At the DFT-HSE06 level, C7H5FO3 [P21/c] shows a calculated energy band gap of 3.75 eV. At the DFT-r2SCAN level, NbWMo3 [#12] shows an electric field gradient Vzz at Nb of -1.61 ×10²¹ V/m², a ηQ(Nb) of 0.82, a Nb quadrupolar coupling magnitude of 12.4 MHz, a highest NQR transition frequency for Nb of 1.96 MHz, an electric field gradient Vzz at W of -1.99 ×10²¹ V/m² and a ηQ(W) of 0.29. At the DFT-r2SCAN level, Ca4PdGa3 [#25] shows an absorption cross section per unit volume of a small sphere in water from 400 to 700 nm of 30 μm²/μm³ and an absorption cross section per unit volume of a small sphere in water from 700 to 1350 nm of 6.7 μm²/μm³. At the DFT-r2SCAN level, Pd3Si [#12] shows an unscreened Drude plasma frequency ħω_p of 2.40 eV, a lowest bare plasma energy over all polarisations of 2.20 eV, a −ε1/ε2 at 633 nm of 0.21, a solar absorptivity of the opaque material of 39 %, a visible light transmission (VLT) through a 10 nm film of 21 % and a spectral width of the indefinite-permittivity range of 0.00 eV. At the r2SCAN+U+rVV10 level, β-titanium tribromide [#193] shows an electric field gradient Vzz at Ti of -9.14 ×10²¹ V/m², a ηQ(Ti) of 0.00, a Ti quadrupolar coupling magnitude of 54.6 MHz, a highest NQR transition frequency for Ti of 11.7 MHz, an electric field gradient Vzz at Br of -16.0 ×10²¹ V/m² and a ηQ(Br) of 0.44. According to r2SCAN+U, MnZrV2O6 [#1] has an elastic tensor component C44 of 73.0 GPa, an elastic tensor component C55 of 70.8 GPa, an elastic tensor component C66 of 76.1 GPa, an elastic tensor component C14 of 2.6 GPa, an elastic tensor component C15 of 1.7 GPa and an elastic tensor component C16 of -0.8 GPa. According to DFT-r2SCAN, ZrRh4Al3 [#166] has a Zr-4d N(EF) per eV per Zr atom of 0.48, a Rh-4d N(EF) per eV per Rh atom of 0.51 and an Al-3p N(EF) per eV per Al atom of 0.22. At the r2SCAN+U shifted to the HSE06 gap level, K2LiCeCl6 [#14] shows a threshold energy for direct absorption of 1 per micrometer of 6.28 eV, a calculated absorption onset energy minus bandgap of 1.43 eV, a threshold energy for direct absorption of 10 per micrometer of 7.83 eV, an optical absorption coefficient for vertical transitions at a wavelength of 589 nm of 0.00 per μm and an ideal solar cell efficiency η (thickness L = 0.5 μm, direct absorption) of 0.0 %.